Simulation summary

Crystal & Space group & Case & Functional & Remark & Result & measured \\
\hline
B2 RuZr & - & - & PBEsol & - & incompressibility 199 GPa & - \\
WMoAgAl$_{5}$ & P4/mmm, No. 123 & - & PBEsol & - & mean atomic volume 15.2 A^3/atom & - \\
GaAlN$_{2}$ & P4/mmm, No. 123 & - & r2SCAN & - & mean atomic volume 8.9 A^3/atom & - \\
zincblende zinc telluride & - & - & HSE06@PBE & - & theoretical band-gap energy 2.20 eV & band gap = 2.26 eV (bulk) \\
LiBGeSe$_{4}$ & I$\bar{4}$, No. 82 & - & WC & doubtful & reciprocal of the direction-averaged inverse hole effective mass 0.690 m0 & - \\
BaPb$_{3}$Se$_{4}$ & Pm$\bar{3}$m, No. 221 & - & PBEsol & - & mean atomic volume 30.2 A^3/atom & - \\
zinc silicon nitride & R3m, No. 160 & biaxial ε$_{∥}$ = -3%, (0001) plane & SevenNet-l3i5+D3(BJ) (machine-learned potential) & - & mean atomic volume 10.0 A^3/atom & - \\
hafnium silicon selenide & P4/nmm, No. 129 & - & PBEsol & - & incompressibility 126 GPa & - \\
Pt$_{7}$Li & Fm$\bar{3}$m, No. 225 & same cell size and shape as Pt$_{7}$Cu & PBEsol & - & electron MFP at 300 K 6.569 nm & - \\
YPtAs & F$\bar{4}$3m, No. 216 & - & PBEsol & - & mean atomic volume 21.2 A^3/atom & - \\
ThCr2Si2-type BaPd$_{2}$As$_{2}$ & - & - & PBE & - & DOS near E$_{F}$ (about ±0.2 eV) 0.432 states/eV per atom & - \\
Cu3AgBr4 & Pm-3m & - & PET-OMAD-S (machine-learned potential) & - & mean atomic volume 19.6 A^3/atom & - \\